Calculated properties

* C4H7I2NS2 (space group Cc): r2SCAN+rVV10 elastic constant (C11) 16.7 GPa, elastic constant (C12) 14.2 GPa, elastic constant (C13) 6.6 GPa, elastic constant (C22) 19.5 GPa, elastic constant (C23) 5.9 GPa, elastic constant (C33) 18.4 GPa
* BaCuInF7 (space group C2/c): r2SCAN elastic constant (C46) -3.2 GPa
* BaZnSbF (space group P4/nmm): r2SCAN elastic constant (C11) 97.2 GPa, elastic constant (C12) 21.6 GPa, elastic constant (C13) 34.2 GPa, elastic constant (C33) 55.0 GPa, elastic constant (C44) 16.4 GPa, elastic constant (C66) 19.8 GPa
* Ca5Pd2Ga (space group I4/mcm): r2SCAN elastic constant (C11) 58.4 GPa, elastic constant (C12) 33.2 GPa, elastic constant (C13) 27.7 GPa, elastic constant (C33) 55.4 GPa, elastic constant (C44) 23.9 GPa, elastic constant (C66) 28.4 GPa
* La3O3Se (space group R-3): r2SCAN elastic constant (C15) -4.3 GPa
* DyPdGe (space group Imm2): r2SCAN elastic constant (C44) 47.6 GPa, elastic constant (C55) 60.8 GPa, elastic constant (C66) 45.7 GPa
* Y2HfZrN4 (space group P2/m): r2SCAN elastic constant (C46) 15.0 GPa
* CsVCl3 (space group P6_3/mmc): r2SCAN+U+rVV10 elastic constant (C11) 38.7 GPa, elastic constant (C12) 13.2 GPa, elastic constant (C13) 9.2 GPa, elastic constant (C33) 55.2 GPa, elastic constant (C44) 7.2 GPa